Calculated properties

cubic HgAuSr₂ [No. 225], species: Cd Mg Pd Sr Zn
functional: r²SCAN+rVV10
energy given off on taking up solid Cd: 0.32 eV per Cd atom
mass that the first step takes up as Cd: 19.6 %
energy given off on taking up solid Mg: 0.25 eV per Mg atom
mass that the first step takes up as Mg: 4.2 %
energy given off on taking up solid Pd: 0.74 eV per Pd atom
mass that the first step takes up as Pd: 18.6 %